DFT results

When acetic acid adsorbed on bare Rh(111) (coverage 1.01 per nm², intact) is calculated with rev-vdW-DF2, the shortest O(adsorbate)-Rh(surface) bond length is 2.13 Å.